DFT results

Compound	Symmetry	Case	Theory	Total energy minus that of the P4mm configuration in which 50% of pairs are unlike [meV/atom]
Sn5Ge3O8	#99	P4mm order with 17% unlike pairs	rev-vdW-DF2	2.106